Simulation summary

crystal; symmetry; case; method; remark; result
SnSi5C6; P3m1, #156; at 4.5 GPa; DFT-PBEsol; -; lowest ω_opt(Γ) (< 0 if imaginary) 88.94 cm-1
YSc2Ga2N5; R-3m, #166; -; MACE-MPA-0 (machine-learned potential); without LO-TO splitting; maximum zone-center phonon frequency (no LO-TO splitting) 587 cm-1
SiGe; R3m, #160; +1% biaxial strain in the (11-20) plane; DFT-PBE; -; average volume per atom 22.5 Å3/atom
CoSi; Fm-3m, #225; -; DFT (r2SCAN); doubtful: it includes the strain energy of another functional's geometry; relative energy vs. the P213 polymorph 771.1 meV atom⁻¹